Calculated properties

With r2SCAN+rVV10, we obtain for orthorhombic K₂EuI₄ (space group Pbam, no. 55) an electric field gradient (EFG) Vzz at potassium nuclei of 0.84 ×10²¹ V/m², an asymmetry parameter of the electric field gradient at K of 0.76, a modulus of the potassium nuclear quadrupole coupling e²Qq/h of 1.22 MHz, a highest ν_NQR(K) of 0.669 MHz, an electric field gradient (EFG) Vzz at europium nuclei of -5.17 ×10²¹ V/m² and an asymmetry parameter of the electric field gradient at Eu of 0.71.